First-principles data

hydroxylated (101) face of α-cristobalite SiO2 with 4.9 OH nm⁻² present as single silanols, loss peak (mostly the N-C stretch of CH2 bonded to C and N) in the infrared difference spectrum (after less before, reacting groups only, field normal to the surface, 20 cm-1 line width) of the step O-Hf(NEtMe)(OH)2* + H2O → O-Hf(OH)3* + HNEtMe (earlier: Hf(NEtMe)4 binds at O-H and loses NEtMe as HNEtMe, then H2O replaces the grafted group's NEtMe with OH, releasing HNEtMe (twice)), 1.6 nm² cell by r2SCAN+rVV10 (remark: such values missed their lab check in r2SCAN+rVV10; the product may have lower forms) → harmonic wavenumber 1168 cm-1